Calculated properties

We ran r2SCAN meta-GGA on ScFe₆Al₆ (Immm) and found that its crystal density is 5.04 g cm⁻³, its energy relative to competing phases is -15 meV atom⁻¹, its cohesive energy per atom is 4.46 eV atom⁻¹ and its electronic density of states at the Fermi level N(E_F) is 0.43 per eV per atom. We ran r2SCAN meta-GGA on Sr₂GeO₄ (P2₁/c) and found that its modulus of rigidity is 43 GPa and its Young's modulus (Y) is 111 GPa. We ran r2SCAN+rVV10 on Sr₂VN₃ (C2/c) (remark: no self-trapped carrier was found) and found that its energy gain upon hole self-trapping is 0.00 eV. We ran r2SCAN+D3 on ordered Cd₀.₇₅Zn₀.₂₅Te(110) surface (I-42m) and found that its VBM depth below vacuum (semi-local functional) is 5.48 eV and its semi-local DFT electron affinity (EA) is 4.14 eV.